Simulation summary

compound; symmetry; case; functional; remark; result
non-crystalline In–Ga–Zn oxide with [In]:[Ga]:[Zn] = 5:1:6; -; "O atom (bonded to 1 In and 3 Zn; 3.83 Å from the defect) at interstitial H (charge +1; as a hydroxyl; nearest metals Zn at 2.6 Å, In at 2.7 Å, In at 2.7 Å, In at 2.9 Å and Zn at 2.9 Å)"; DFT-r2SCAN; "not checked against measurements; a learned potential made the glass; without the cell's charged background, about 0.2 eV higher per unit of positive charge; with the core hole its sign may differ"; "initial-state ΔBE(O 1s) vs. the O mean in the defect-free film 0.04 eV; initial-state O 1s core-level binding energy shift relative to the same atom in the defect-free structure 0.06 eV"
perovskite SrTiO3; -; (110) film clamped to the lattice of SrVO3, space group Imm2, pseudocubic axes a ≤ b; r2SCAN+rVV10; "not checked against measurements; functionals disagree on whether it's polar; the cell is polar, so this may be a frozen ferroelectric's response; omits the quantum motion that keeps real SrTiO3 non-polar"; ionic polarization calculated from formal charges 3.1 μC/cm²
electron-impact ion-pair formation from gas-phase Co(CO)2(NO)(NH3) yielding Co(CO)2(NH3)⁺ and NO⁻; -; -; ωB97M-V//ωB97X-D3(BJ); "not checked against measurements; spin-contaminated"; thermochemical threshold Eth(0 K) 7.26 eV
non-crystalline In–Ga–Zn oxide with [In]:[Ga]:[Zn] = 2:1:1; -; "O atom (bonded to 2 In and 2 Zn; 2.86 Å from the defect) at an O vacancy holding two H (charge +2; as one H on metal and a hydroxyl; the missing O was bonded to 1 In, 1 Ga and 2 Zn; nearest metals In at 1.8 Å, Zn at 2.0 Å, Zn at 2.2 Å, Ga at 2.4 Å and Zn at 3.6 Å)"; HSE06 on r2SCAN geometries; "such values missed their lab check; a learned potential made the glass"; oxygen-17 quadrupolar coupling C_Q 2.64 MHz
2H-MoS2; P63/mmc; F on S's site next to N on S's site, 2H polytype, at the measured lattice, charge 0, atom: Mo with 1 N at 1.98 Å, 1 F at 2.27 Å and 4 S at 2.39 to 2.40 Å, 2.0 Å from the defect; HSE06 ΔSCF on r2SCAN geometries; such values missed their lab check, which had only other elements; Mo 3d binding energy shift with respect to the pristine bulk 0.38 eV
pseudomorphic Mg on bare TiN(111), ending in Ti; -; 3 monolayers; r2SCAN+rVV10; the slab's magnetism may be an artefact; "E_vac − EF 3.95 eV; shortest adlayer–Ti(substrate) interatomic distance, first adlayer 3.02 angstrom; absolute value of the Hirshfeld-projected spin moment per atom, top layer 0.00 μ_B"
*SiClF → *SiCl + *F on TaSi2(10-12) (Si-terminated); -; -; optB88-vdW//rev-vdW-DF2; "the same calculation in rev-vdW-DF2 missed its lab check; the surface itself rearranges"; activation barrier relative to the adsorbed reactant 0.38 eV
the reaction SiH3SiH2SiH2* → SiH2SiH2* + SiH3* on Si-terminated C49-TiSi2(021) (axes a < c < b); -; -; optB88-vdW//rev-vdW-DF2; not checked against measurements; reaction energy at infinite separation of the adsorbed species -1.28 eV